DFT results

r2SCAN meta-GGA predicts that rutile ruthenium oxide ((001) plane strained biaxially by +2.4%) has a strain perpendicular to the (001) plane of -1.773 %.
GGA-PBE predicts that tetragonal HfZrTi₂O₈ (I4̄) ((001) plane strained biaxially by +1.5%) has a strain perpendicular to the (001) plane of -1.137 %.
GGA-PBE gives tetragonal CoNi₂Cu (P4mm) ((001) plane strained biaxially by -1%) a strain perpendicular to the (001) plane of 1.197 %.
GGA-PBEsol gives tetragonal BaCoFeAs₂ (I4̄m2) ((001) plane strained biaxially by -1%) a strain perpendicular to the (001) plane of 1.090 %.